rVV10 predicts that Ta₂NiSe₆ [C2/m] (at 1.5 GPa) has a density of states within about 0.2 eV of the Fermi level of 0.203 states/eV per atom.